In$_{4}$GaTe$_{4}$Se (space group Imm2) was studied in PET-OMAD-S (machine-learned potential), where its bulk modulus K equals 46 GPa.